1. triclinic CaAg6F12 (P-1, No. 2): r²SCAN electron occupation of the 4d subshell per silver atom 9.5, Ag 4d-band center vs. VBM (occupied states) -2.16 eV, electron occupation of the 2p subshell per fluorine atom 5.7, F 2p-band center vs. VBM (occupied states) -3.72 eV
2. NiAs-type BaO (P6_3/mmc, No. 194), Y_Ba, in the growth environment that most promotes this defect: r2SCAN with HSE06 band edges (remark: further charges may be stable) energy of formation for net charge +1 with the electron chemical potential at the VBM -2.46 eV, energy of formation for net charge 0 with the electron chemical potential at the VBM 1.33 eV
3. 6-MnP4, conduction electrons: r2SCAN+SOC (remark: The undoped crystal's own electrons and holes change the coefficient by 10 μV/K or more up to 10¹⁸ per cm³ at 600 K and up to 10²⁰ at 900 K, and the second set's often at heavier doping and lower temperature too. Those values, of which some even have their sign reversed, hang on the gap, and on giving electrons and holes the same relaxation time. r2SCAN usually makes a gap too narrow) peak τ-scaled power factor σS²/τ at 300 K 9.7 ×10¹⁰ W/(m K² s), peak τ-scaled power factor σS²/τ at 600 K 16 ×10¹⁰ W/(m K² s)
4. tetragonal Fe2NiPt3 (P4/mmm, No. 123): r²SCAN Vzz at the Ni nucleus 0.38 ×10²¹ V/m², Ni NQCC (absolute value) 1.48 MHz, frequency of the uppermost Ni NQR line 0.738 MHz
5. rhombohedral Zn3InAlO6 (R3m, No. 160): GW (G0W0 from r2SCAN) computed Eg 3.83 eV
6. trigonal FeSn2(CN)6 (P-3, No. 147): r2SCAN+rVV10 and r2SCAN electron polaron effective mass 6.2 m_e
7. orthorhombic Fe2Co2Pt3 (Cmmm, No. 65): r2SCAN+SOC mL(Fe) with spins along the a direction 0.071 μB, mL(Co) with spins along the a direction 0.066 μB, Fe orbital moment for magnetization along the b axis 0.078 μB, Co orbital moment for magnetization along the b axis 0.066 μB
8. Li2MgSi (P-43m), Fe on Mg's site, site 3c at 0 0.5 0.5: HSE (0/−) thermodynamic transition level above the valence band edge 0.38 eV, (0/−) thermodynamic transition level below the conduction band edge 0.12 eV
9. 4H-SiC, Al_Si–B_C complex: HSE metastable (4+/3+) thermodynamic transition level above the valence band edge 0.37 eV, metastable (4+/3+) thermodynamic transition level below the conduction band edge 2.77 eV, metastable (3+/2+) thermodynamic transition level above the valence band edge 0.52 eV, metastable (3+/2+) thermodynamic transition level below the conduction band edge 2.62 eV
10. monoclinic Ni4Rh3Ir2 (C2/m, No. 12): r²SCAN Vzz at the Ir nucleus 4.74 ×10²¹ V/m², η of the EFG at Ir 0.27, Ir NQCC (absolute value) 93.4 MHz, frequency of the uppermost Ir NQR line 47.3 MHz
11. La4Au3O4Cl (Amm2): r2SCAN shifted to the HSE06 gap absorption coefficient at 589 nm from direct transitions 5.4 per μm
12. triclinic FrCuMnF6 (P-1, No. 2): r2SCAN+U V/N 15.9 Å³/atom